Calculated properties

Si diffusion along the Σ19 (331)[1-10] symmetric tilt grain boundary in fcc Al
functional: RPBE
remark: the same calculation in r2SCAN missed its lab check
E_seg relative to the most stable bulk Al site (negative = bound): -0.25 eV